Calculated properties

[DFT-r2SCAN] Ni2In-type strontium fluoride (P63/mmc, hexagonal): net spin moment = 0.00 Bohr magnetons per atom
[r²SCAN+U] MnCoBa2O4 (P-1, triclinic): net spin moment = 0.00 Bohr magnetons per atom
[DFT-r2SCAN] Fe3Bi (Pm-3m): net spin moment = 2.15 Bohr magnetons per atom
[DFT-r2SCAN] thallium selenite (P-3m1, trigonal): net spin moment = 0.00 Bohr magnetons per atom